Within r2SCAN+rVV10, C6H18Cl2O6P2Pd in Cc is found to have an average Bader volume of Pd of 21.0 Å^3, an average Bader volume of H of 6.4 Å^3, an average Bader volume of C of 9.4 Å^3, an average Bader volume of P of 6.9 Å^3, an average Bader volume of O of 14.2 Å^3 and an average Bader volume of Cl of 30.9 Å^3. C₂₄H₃₀N₆O₆S₄ in P-1, No. 2 was studied in r2SCAN+rVV10, where its n(N 2p) per atom summed over filled states equals 4.2, its DOS-weighted average of E − E_VBM over occupied N 2p states equals -6.02 eV, its n(S 3p) per atom summed over filled states equals 2.6 and its DOS-weighted average of E − E_VBM over occupied S 3p states equals -4.63 eV. Pu2C3-type dicerium tricarbide was studied in DFT-r2SCAN, where its d_NN(C–C) equals 1.37 Å and its nearest-neighbour bond length d(Ce–C) equals 2.54 Å. Fe₂BaP₄ in I4/mmm, No. 139 was studied in DFT-r2SCAN, where its worst-axis ρ_0λ equals 27.1 ×10⁻¹⁶ Ω m². Within r2SCAN+rVV10, TiTaTe4 in P-3m1 is found to have a volume-normalized absorption cross section of a small nanosphere in water (400–700 nm) of 16 μm²/μm³ and a volume-normalized absorption cross section of a small nanosphere in water (700–1350 nm) of 7.4 μm²/μm³. Within r2SCAN+rVV10 shifted to the HSE06 gap, ZnGaAlTe2Se2 in P1 is found to have a calculated absorption onset relative to the band gap of 0.27 eV, a direct optical absorption onset E_onset at 10 μm⁻¹ of 3.01 eV, a direct absorption coefficient at 589 nm of 0.00 per μm and an ideal solar conversion efficiency of a 0.5 micron thick PV cell without phonon-assisted absorption of 9.3 %. InVF6 in P-31c was studied in r2SCAN+U, where its n(F 2p) per atom summed over filled states equals 5.6 and its DOS-weighted average of E − E_VBM over occupied F 2p states equals -4.59 eV. Within r2SCAN+rVV10, C₁₄H₁₀Cl₂N₄ in C2/c, No. 15 is found to have a volume of 11 Å3/atom. Rb7NbAs4 in Pmn21 was studied in r2SCAN+rVV10, where its n(Rb 4p) per atom summed over filled states equals 6.0, its DOS-weighted average of E − E_VBM over occupied Rb 4p states equals -12.17 eV, its n(Nb 4d) per atom summed over filled states equals 4.0, its n(As 4s) per atom summed over filled states equals 1.7, its DOS-weighted average of E − E_VBM over occupied As 4s states equals -9.17 eV and its n(As 4p) per atom summed over filled states equals 4.4. Within DFT-r2SCAN, Mg₂NaIO₆ in Pnnm, No. 58 is found to have a 44 component of the elastic stiffness tensor in Voigt notation of 75.0 GPa, a 55 component of the elastic stiffness tensor in Voigt notation of 77.4 GPa and a 66 component of the elastic stiffness tensor in Voigt notation of 66.7 GPa. Within r2SCAN+U+rVV10, CrAg₂Rb₃Br₉ in P-3m1, No. 164 is found to have a nearest-neighbour bond length d(Cr–Br) of 2.53 Å, a nearest-neighbour bond length d(Ag–Br) of 2.66 Å and a nearest-neighbour bond length d(Rb–Br) of 3.73 Å. Sn₂InMnSe₄ in P2/m, No. 10 was studied in DFT-HSE06, where its calculated VBM–CBM gap equals 0.0 eV. Within DFT-r2SCAN, Ag₅Mg₁₂Ba₂ in R-3m, No. 166 is found to have a g(E_F) of 0.44 per eV per atom. KVP2S7 in C2 was studied in DFT-r2SCAN, where its average Bader volume of K equals 23.5 Å^3, its average Bader volume of V equals 10.0 Å^3, its average Bader volume of P equals 10.3 Å^3 and its average Bader volume of S equals 30.0 Å^3. Within r2SCAN+rVV10, tin(II) sulfate in Pnma, No. 62 is found to have a 11 component of the elastic stiffness tensor in Voigt notation of 48.7 GPa, a 12 component of the elastic stiffness tensor in Voigt notation of 37.5 GPa, a 13 component of the elastic stiffness tensor in Voigt notation of 3.1 GPa, a 22 component of the elastic stiffness tensor in Voigt notation of 78.0 GPa, a 23 component of the elastic stiffness tensor in Voigt notation of 17.5 GPa and a 33 component of the elastic stiffness tensor in Voigt notation of 51.0 GPa. Within r2SCAN+U+rVV10, AuVI6 in C2/m is found to have an average Bader volume of Au of 22.9 Å^3, an average Bader volume of V of 11.7 Å^3 and an average Bader volume of I of 41.5 Å^3. TiTlK₂Br₆ in P-1, No. 2 was studied in r2SCAN+U+rVV10, where its mean net atomic charge of K from Bader analysis equals 0.87 e, its mean net atomic charge of Tl from Bader analysis equals 0.69 e, its mean net atomic charge of Ti from Bader analysis equals 1.81 e and its mean net atomic charge of Br from Bader analysis equals -0.71 e. Within DFT-r2SCAN, Pt₁₂FeY₃ in P4/mmm, No. 123 is found to have a mean net atomic charge of Y from Bader analysis of 1.80 e, a mean net atomic charge of Fe from Bader analysis of 1.06 e and a mean net atomic charge of Pt from Bader analysis of -0.54 e. Within DFT-r2SCAN, ZrNi4Cd in F-43m is found to have an electric field gradient V_zz at Zr of 0.00 ×10²¹ V/m², an electric field gradient V_zz at Ni of -3.70 ×10²¹ V/m², an asymmetry parameter of the electric field gradient at Ni of 0.00, a Ni quadrupolar coupling constant C_Q (absolute value) of 14.5 MHz, a frequency of the uppermost Ni NQR line of 7.25 MHz and an electric field gradient V_zz at Cd of 0.00 ×10²¹ V/m². Mn₂Cu₂O₇ in C2/c, No. 15 was studied in r2SCAN+U, where its magnetic moment per atom equals 0.0 μ_B/atom. The 119Sn Mössbauer spectrum of SnAu₂Tm₂ in P4₂/mnm, No. 136 was studied in DFT-r2SCAN, where its Sn IS vs. CaSnO₃ or SnO₂ equals 1.93 mm/s, its Sn Mössbauer ΔE_Q equals -0.33 mm/s, its electric field gradient V_zz at Sn equals 4.01 ×10²¹ V/m² and its asymmetry parameter of the electric field gradient at Sn equals 0.00. Within r2SCAN+rVV10, Fr3TcO3 in P21/m is found to have a magnitude of the spin contribution to the technetium magnetic moment in the presence of SOC of 0.88 Bohr magnetons. Within DFT-r2SCAN, Mn₂₂SiC₆ in Fm-3m, No. 225 is found to have a g(E_F) of 0.70 per eV per atom. VMoIr2 in P4/mmm was studied in DFT-r2SCAN, where its orbital-resolved DOS at E_F for V 3d (eV⁻¹ per V atom) equals 1.03, its orbital-resolved DOS at E_F for Mo 4d (eV⁻¹ per Mo atom) equals 0.89 and its orbital-resolved DOS at E_F for Ir 5d (eV⁻¹ per Ir atom) equals 0.52.